Simulation summary

Formula, System, Method, Remark, Result
rhombohedral YOF, "P replacing O (PO), growth conditions chosen to minimise the dopant's formation energy, chemical potentials of -0.05 eV (P) and -4.14 eV (O) referenced to the elements", r2SCAN with HSE06 band edges, an unsure finite-size correction; not checked against measurements, energy of formation for net charge +7 with the electron chemical potential at the VBM -15.07 eV
w-AlN, "Sc replacing Al neighboring a N interstitial (Sc_{Al}–N_{i}), charge +2, spin 1/2, about Cs symmetry, nucleus: N with 4 Al at 1.84 to 1.91 Å, 3.02 Å from the atom with the most spin, mean of 2 alike", r2SCAN on HSE06 geometries, in a test radical the isotropic part was over 25% off the all-electron value, ¹⁴N isotropic hyperfine coupling constant 2.72 MHz; ¹⁴N dipolar HFCC A_dip (A∥ = A_iso + 2A_dip) 1.06 MHz
interfacial Re at coincident W(001)/TiN(001), "substituting on the most open W site, one solute atom per 0.80 nm², matched at 8:9 surface cells, rotated by 45°, TiN strained by -0.2% and -0.2%", DFT (r2SCAN), "not checked against measurements; an idealized interface, with no sites tried inside the TiN", E_seg relative to a substitutional site in bulk W (negative if bound) -0.27 eV
AlCl2F(a) → AlClF(a) + Cl(a) on the Al-terminated (10-11) face of Ni2Al3, -, harmonic transition-state theory on optB88-vdW//rev-vdW-DF2, the same calculation in rev-vdW-DF2 missed its lab check on barriers, "log10 kf(200 °C) in s⁻¹ 7.8; log10 kf(300 °C) in s⁻¹ 8.7; log10 kf(400 °C) in s⁻¹ 9.4; log10 of the reverse rate constant in s⁻¹ at 300 °C, per site at unit coverages 9.7; reactive sticking coefficient at 300 °C (log10) 0.0"
"amorphous mixed oxide of indium, gallium and zinc in the atomic proportions 4:1:1", "O atom (neighbours In at 2.13 Å (which has 5 O), In at 2.16 Å (5 O), In at 2.29 Å (6 O), In at 2.49 Å (6 O); 3.67 Å from the defect) at an O vacancy holding one H (charge +1; as H on metal; the missing O was bonded to 3 In; nearest metals In at 2.1 Å, In at 2.2 Å, In at 2.9 Å, In at 3.7 Å and In at 3.7 Å)", LAK ΔSCF on r2SCAN geometries, "not checked against measurements; a learned potential made the glass; without the cell's charged background, about 0.2 eV higher per unit of positive charge", O 1s binding energy relative to the average for oxygen in the defect-free film 0.08 eV
hydroxylated alpha-phase Al2O3 (0001) with 15.3 × 10¹⁴ bridging OH groups per cm², "C atom (bonded to H and 2 C; one of 6 alike) of intact adsorbed Mg(EtCp)2, coverage 0.73 × 10¹⁴ cm⁻²", r2SCAN+rVV10, "partly dissociated, with a bond stretched by over 18%", C–H bond length 1.08 Å; lower end of the C–C bond-length range 1.40 Å; d_max(C–C) 1.42 Å; vertical distance above the highest heavy atom of the adsorbate-free surface 2.8 Å
one Cl atom replacing one O atom in amorphous Ga-Zn oxide (Ga:Zn atomic ratio 5:1), site-averaged, HISS, a learned potential made the glass; not checked against measurements, "Fermi level, counted upwards from the conduction band minimum, at which the ion takes two electrons and parts into a neutral O vacancy and a distant ion (charge +1) -0.77 eV"
"Bi_4 on Mo(110)-(2×1)-O (0.5 ML, threefold hollow sites)", prior to any reaction with the substrate, DFT-PBEsol, "the same calculation in r2SCAN+rVV10 missed its lab check; a larger cell may hold a lower, longer shape; the flat form isn't level", E_upright/heaped − E_flat 0.90 eV